Calculated properties

| Formula | Space group | Case | Theory | Remark | Core-level Zn 2p binding-energy shift (relative to the perfect crystal) [eV] |
|---|---|---|---|---|---|
| InGaZnO4 | P2/m | Zn on Ga's site, Ga and Zn ordered in rows, charge -1, atom: Zn with 5 O at 1.98 to 2.33 Å, part of the defect | PBEsol ΔSCF on r2SCAN geometries | such values missed their lab check, which had only other elements | -0.56 |